Cs2TiH4F10 [P2_1/c]; r²SCAN; mean Bader effective charge Q_B of Cs: 0.95 e; mean Bader effective charge Q_B of Ti: 2.55 e; mean Bader effective charge Q_B of H: 0.75 e; mean Bader effective charge Q_B of F: -0.75 e
Na2CaCuBr5 [Cmc2_1]; r2SCAN+rVV10; E(VB) − E(VB−1): 0.00 eV
CaTlH [P4/nmm]; r²SCAN; reflectivity for light of wavelength 450 nm: 61 %; reflectivity for light of wavelength 550 nm: 60 %; reflectivity for light of wavelength 633 nm: 55 %; reflectivity for light of wavelength 650 nm: 55 %
Y3Hf3Rh9Si2 [P-62m]; r²SCAN; minimum Rh–Si interatomic distance: 2.41 Å; minimum Hf–Rh interatomic distance: 2.67 Å; minimum Y–Si interatomic distance: 2.98 Å
Ca2Al3Si3O13 [P2_1/m]; r²SCAN; electron DOS effective mass: 2.2 m_0; effective conduction band density of states (300 K): 7.9e+19 cm⁻³; separation between the lowest conduction band and the next one of the same spin: 0.20 eV; hole mass: 2.8 m_0; m_h* (DOS): 2.5 m_0; hole effective density of states (Nv) at 300 K: 9.9e+19 cm⁻³
Li2AgHgF8 [P-1]; r²SCAN; minimum Li–F interatomic distance: 1.89 Å; minimum Ag–F interatomic distance: 1.93 Å; minimum Hg–F interatomic distance: 2.05 Å
Sc2Ir5ZnSi2 [P4/mbm]; r²SCAN; DOS(E_F): 0.24 per eV per atom
Cd2PoSe [P-4m2]; r2SCAN+rVV10; density of states at the Fermi level with spin-orbit coupling: 0.001 per eV per atom
Cu6Zn2Ge [P-1]; r²SCAN; unscreened free-electron (Drude) plasma energy: 7.30 eV; smallest eigenvalue of the unscreened plasma frequency tensor: 7.12 eV; energy of the lowest plasmon mode: 14.93 eV; −ε′/ε″ (633 nm): 1.3; α_s (opaque sample): 22 %; VLT (10 nm film): 30 %
TlBi2 [P6/mmm]; r2SCAN+rVV10; free-carrier plasma frequency: 7.77 eV; √⟨v_F²⟩: 12.5 ×10⁵ m/s; ρ_0λ product: 10.5 ×10⁻¹⁶ Ω m²; minimum plasma energy ħω_p: 7.23 eV; maximum plasma frequency: 8.74 eV; best-axis ρλ: 8.58 ×10⁻¹⁶ Ω m²
CdBeTe2 [Cm]; r2SCAN+rVV10; E(VB) − E(VB−1): 0.20 eV
MgTi2Pd8 [C2/m]; r²SCAN; average imaginary part of the interband relative permittivity (800–2500 nm): 44
CaLaAg2 [P4/mmm]; r²SCAN; theoretical energy band gap: 0.00 eV
LaYCuAg [P4mm]; r²SCAN; La 5d orbital occupancy per atom: 2.4; band center ε_5d − E_F of occupied La states: -1.67 eV; La 4f orbital occupancy per atom: 0.2; band center ε_4f − E_F of occupied La states: -1.28 eV; Y 4d orbital occupancy per atom: 2.2; band center ε_4d − E_F of occupied Y states: -1.92 eV
Ag2V3SbS6 [Amm2]; r²SCAN; heat of formation: -0.79 eV per atom
Sc2Pt5Si3 [Cmc21]; r²SCAN; mean Bader effective charge Q_B of Sc: 1.69 e; mean Bader effective charge Q_B of Pt: -1.32 e; mean Bader effective charge Q_B of Si: 1.08 e
LaCo2B6 [Immm]; r²SCAN; absorption cross section per unit volume of a small sphere in water from 400 to 700 nm: 15 μm²/μm³; absorption cross section per unit volume of a small sphere in water from 700 to 1350 nm: 5.1 μm²/μm³
TlAgSbBr6 [P-31c]; r2SCAN+rVV10; free-carrier plasma frequency: 1.44 eV; √⟨v_F²⟩: 2.27 ×10⁵ m/s; ρ_0λ product: 57.4 ×10⁻¹⁶ Ω m²; minimum plasma energy ħω_p: 1.25 eV; maximum plasma frequency: 1.77 eV; best-axis ρλ: 40.3 ×10⁻¹⁶ Ω m²
Sc4Fe7Ge6 [Im-3m]; r²SCAN; heat of formation: -0.35 eV per atom
Sr3CaPd [C2/m]; r²SCAN; cell volume per atom: 43.3 Å3/atom
Rh2Al8Si [C2/m]; r²SCAN; nearest-neighbour spacing d(Al–Al): 2.43 Å; minimum Rh–Al interatomic distance: 2.51 Å; minimum Al–Si interatomic distance: 2.54 Å
La4N3S [R-3m]; r²SCAN; CIE L*: 52; color coordinate a*: -7; CIELAB yellow-blue coordinate b*: -8; CIELAB chroma: 11
Ca6MnO8 [Fm-3m]; r2SCAN+U; minimum Mn–O interatomic distance: 1.97 Å; minimum Ca–O interatomic distance: 2.34 Å
Zr3AuCN [P-3m1]; r²SCAN; density of states at the Fermi level with spin-orbit coupling: 0.32 per eV per atom
Y2Pt3AuSn4 [P-4m2]; r²SCAN; 4d-projected local density of states at the Fermi level per eV per yttrium atom: 0.64; 5d-projected local density of states at the Fermi level per eV per platinum atom: 0.21; 5d-projected local density of states at the Fermi level per eV per gold atom: 0.095; 5s-projected local density of states at the Fermi level per eV per tin atom: 0.047; 5p-projected local density of states at the Fermi level per eV per tin atom: 0.29
KHgI3·H2O [Pna2_1]; r2SCAN+rVV10; H 1s orbital occupancy per atom: 0.4; hydrogen 1s band centre (filled states only, valence band top at zero): -7.77 eV; I 5p orbital occupancy per atom: 5.5; iodine 5p band centre (filled states only, valence band top at zero): -1.27 eV
PuSeS [P2_1/c]; r²SCAN; DOS(E_F): 0.64 per eV per atom
TaFeRh6 [P4/mmm]; r²SCAN; volume scaling exponent of the magnetic moment: 0.58; bulk modulus B: 263 GPa
V5Mo4 [I4/mmm]; r²SCAN (remark: metallic, and in good metals electrons carry most of the heat); bulk/shear modulus ratio: 4.20; longitudinal wave velocity: 6.02 km s⁻¹; speed of sound (transverse waves): 2.56 km s⁻¹; average sound velocity: 2.89 km s⁻¹; Debye temperature θ_D: 356 K; κ_L,min: 1.1 W/(m K)
rock-salt CaTe [Fm-3m]; r2SCAN+rVV10 shifted to the HSE06 gap; α_direct at λ = 589 nm: 0.00 per μm; maximum theoretical PV efficiency for a 0.5-micrometer-thick absorber (direct absorption only): 0.7 %
Y2Mg2Ru [I4/mmm]; r²SCAN; unscreened free-electron (Drude) plasma energy: 4.50 eV; smallest eigenvalue of the unscreened plasma frequency tensor: 4.17 eV; energy of the lowest plasmon mode: 11.89 eV; −ε′/ε″ (633 nm): 0.32; α_s (opaque sample): 39 %; VLT (10 nm film): 24 %
CoPd2 [Pnma]; r²SCAN; EFG tensor eigenvalue V_zz for Co: 3.57 ×10²¹ V/m²; electric field gradient asymmetry η at the cobalt nucleus: 0.44; size of the Co NMR quadrupolar coupling C_Q: 36.3 MHz; position of the highest-frequency peak in the cobalt NQR spectrum: 7.62 MHz